[r²SCAN+U] NiV2O6 (C2/m, no. 12): magnetization M = 0.00 Bohr magnetons per atom
[r²SCAN+rVV10] KAs2 (C2/m, no. 12): volume per atom = 28.4 Å³ per atom
[r²SCAN + SOC] Ni4Pd5 (Immm, no. 71): Ni orbital moment for magnetization along the c axis = 0.071 μ_B, Ni orbital magnetic moment (spin quantization axis along b) = 0.067 μ_B
[DFT (r2SCAN)] Na4NpTa3N8 (R-3m, no. 166): minimum Ta–N interatomic distance = 2.11 Å, minimum Np–N interatomic distance = 2.19 Å, minimum Na–N interatomic distance = 2.49 Å
[DFT (r2SCAN)] CaYIr2Al (Imm2, no. 44): aluminum electric field gradient (Vzz) = 4.99 ×10²¹ V/m², Al quadrupolar asymmetry parameter ηQ = 0.46, abs(CQ) for Al = 17.7 MHz, max. NQR freq. (Al) = 5.10 MHz
[hybrid DFT (HSE06)] C40H28CuN2O6 (P-1, no. 2): theoretical energy gap = 2.23 eV
[DFT (r2SCAN)] Hf2TiNi2Pd2As4 (Pm, no. 6): 5d orbital population per Hf atom (occupied states) = 3.1, occupied Hf 5d band center relative to the Fermi level = -3.30 eV, 3d orbital population per Ti atom (occupied states) = 2.9, occupied Ti 3d band center relative to the Fermi level = -2.23 eV, 3d orbital population per Ni atom (occupied states) = 8.9, occupied Ni 3d band center relative to the Fermi level = -2.27 eV
[DFT (r2SCAN)] ScHf3Zr2 (P-62m, no. 189): average QTAIM atomic volume of Sc = 13.1 Å3, average QTAIM atomic volume of Hf = 25.9 Å3, average QTAIM atomic volume of Zr = 23.3 Å3
[DFT (r2SCAN)] K4IrO5 (I4, no. 79): m* of holes parallel to the (001) plane = 38 mₑ, c-axis hole mass mh,c = 17 mₑ
[r²SCAN+rVV10] C4H14Al2N2O10P2 (P21/c, no. 14): 2p orbital population per C atom (occupied states) = 2.9, centre of gravity of the occupied C 2p states with respect to the top of the valence band = -4.83 eV, 3p orbital population per P atom (occupied states) = 1.1, centre of gravity of the occupied P 3p states with respect to the top of the valence band = -4.82 eV, 2p orbital population per O atom (occupied states) = 5.1, centre of gravity of the occupied O 2p states with respect to the top of the valence band = -2.64 eV
[DFT (r2SCAN)] Sc4As3Te (Cmmm, no. 65): mean ε2 over 800–2500 nm (interband only, no Drude term) = 5.2
[r²SCAN+U+rVV10] KCuPuBr6 (C2/c, no. 15): average QTAIM atomic volume of K = 21.9 Å3, average QTAIM atomic volume of Cu = 13.0 Å3, average QTAIM atomic volume of Pu = 19.8 Å3, average QTAIM atomic volume of Br = 39.3 Å3
[r²SCAN+U] CaMn4Si5O15 (P-1): DOS effective mass md* of the conduction band = 0.37 mₑ, conduction band effective density of states Nc at 300 K = 5.6e+18 cm^-3, gap to the next-higher conduction band in the same spin channel = 1.12 eV, separation between the spin-up and spin-down conduction band minima = 0.02 eV, mh* = 12 mₑ, density-of-states mass md* for holes = 5.8 mₑ
[DFT (r2SCAN)] La2Pd6SnB (R-3m): volume per atom = 19.5 Å³ per atom
[DFT (r2SCAN)] V4W4Mo3 (C2/m, no. 12): volume per atom = 14.8 Å³ per atom
[DFT (r2SCAN)] Ag6ZnAl5 (C2/m, no. 12): zinc electric field gradient (Vzz) = 0.60 ×10²¹ V/m², Zn quadrupolar asymmetry parameter ηQ = 0.28, abs(CQ) for Zn = 1.76 MHz, max. NQR freq. (Zn) = 0.521 MHz